Simulation summary

interstitial Zn in amorphous SnO2 (q = +2, mean over supercells) was studied in PBEsol on r2SCAN geometries (remark: not checked against measurements; a learned potential made the glass; may be too low, as a lower state was found), where its migration barrier over 10 Å from the lowest-energy site equals 2.42 eV. Within HSE06 on r2SCAN geometries, interstitial Ru in amorphous La2Hf2O7 (q = 0, mean over supercells) (remark: not checked against measurements; a learned potential made the glass) is found to have a migration barrier over 10 Å from the lowest-energy site of 2.56 eV. Within PBEsol on r2SCAN geometries, an extra Mo atom in amorphous Y2O3 (charge 0, mean over cells) (remark: not checked against measurements; a learned potential made the glass; a saddle is unconfirmed; may be too low, as a lower state was found; a lower path may be missing) is found to have a migration barrier over 10 Å from the lowest-energy site of 3.88 eV. Within PBEsol on r2SCAN geometries, interstitial Ir in amorphous Si4O5N2 (q = 0, mean over supercells) (remark: not checked against measurements; a learned potential made the glass) is found to have a migration barrier over 10 Å from the lowest-energy site of 3.66 eV. Within PBEsol on r2SCAN geometries, interstitial In in amorphous In2O3 (q = +3, mean over supercells) (remark: not checked against measurements; a learned potential made the glass; may be too low, as a lower state was found) is found to have a migration barrier over 10 Å from the lowest-energy site of 1.89 eV. interstitial Ti in a-SiCN:H with 39 at.% H (q = +1, mean over supercells) was studied in PBEsol on r2SCAN geometries (remark: not checked against measurements; the glass is a bond-switching model; an electronic state is unsure; a lower path may be missing; a saddle is unconfirmed), where its migration barrier over 10 Å from the lowest-energy site equals 3.26 eV. Within DD-PBE0 on r2SCAN geometries, an extra Ti atom in amorphous HfSiO4 (charge +3, mean over cells) (remark: not checked against measurements; a learned potential made the glass) is found to have a migration barrier over 10 Å from the lowest-energy site of 2.54 eV. interstitial Mn in a-SiCN:H with 39 at.% H (q = 0, mean over supercells) was studied in DD-PBE0 on r2SCAN geometries (remark: not checked against measurements; the glass is a bond-switching model; a lower path may be missing), where its migration barrier over 10 Å from the lowest-energy site equals 2.87 eV. Within r2SCAN+rVV10 on r2SCAN geometries, interstitial Ru in amorphous Sc2O3 (q = 0, mean over supercells) (remark: not checked against measurements; a learned potential made the glass) is found to have a migration barrier over 10 Å from the lowest-energy site of 2.31 eV. Within r2SCAN+rVV10 on r2SCAN geometries, interstitial Ir in amorphous SnO2 (q = -1, mean over supercells) (remark: not checked against measurements; a learned potential made the glass; charge or spin leaves the guest in some cells; a saddle is unconfirmed; a lower path may be missing) is found to have a migration barrier over 10 Å from the lowest-energy site of 3.93 eV. Within DFT-r2SCAN, an extra Ti atom in amorphous SiOₓ with x = 1.5 (charge +1, mean over cells) (remark: not checked against measurements; the glass is a bond-switching model; charge or spin leaves the guest in some cells; an electronic state is unsure) is found to have a migration barrier over 10 Å from the lowest-energy site of 1.47 eV. Within DD-PBE0 on r2SCAN geometries, an extra W atom in amorphous Ta3N5 (charge +6, mean over cells) (remark: not checked against measurements; a learned potential made the glass; a saddle is unconfirmed; a lower path may be missing; the glass settles at the lowest site, which raises the barrier) is found to have a migration barrier over 10 Å from the lowest-energy site of 8.04 eV.